Q: What does DFT (PBEsol) give for TaAg8 [I4/mmm] (at 2 GPa)?
A: The V/N is 16.6 Å³ per atom.

Task: estimate the r2SCAN meta-GGA result for Ba2TcSe4 [I4/mmm, tetragonal] (under biaxial strain of +2.4% in the (100) plane).
Answer: V/N 28.9 Å³ per atom

Task: estimate the vdW-DF3-opt1 result for Bi2YS4Cl [C2/m, monoclinic].
Answer: V/N 23.8 Å³ per atom

Task: estimate the rev-vdW-DF2 result for InSb4Te7 [P-3m1, trigonal] (under biaxial strain of +1.6% in the (0001) plane).
Answer: V/N 32.5 Å³ per atom

Q: What does HISS give for Nb3Ru5Ni4 [Pmmm, orthorhombic] (under biaxial strain of -1% in the (100) plane)?
A: The V/N is 13.0 Å³ per atom.

Task: estimate the MS2 result for In3Al2B3P8 [P222].
Answer: V/N 18.4 Å³ per atom

Q: What does OFR2 give for Sr2Pt4AgSb3 [P-4m2, tetragonal]?
A: The V/N is 22.4 Å³ per atom.

Task: estimate the N12 result for GaAl2N2As [P3m1, trigonal] (under biaxial strain of +0.75% in the (10-10) plane).
Answer: V/N 13.6 Å³ per atom

Task: estimate the DFT (PBEsol) result for W2NiPt [Pmm2, orthorhombic] (under an applied pressure of 2 GPa).
Answer: V/N 14.0 Å³ per atom

Task: estimate the MACE-MPA-0 (machine-learned potential) result for Zr4TiC2Se [P-6m2, hexagonal].
Answer: V/N 17.1 Å³ per atom

Task: estimate the Stillinger-Weber (force field) result for Cd6Zn2Se5Te3 [P3m1].
Answer: V/N 28.5 Å³ per atom

Q: What does mBEEF give for Ta4Ru [I4/m, tetragonal]?
A: The V/N is 16.4 Å³ per atom.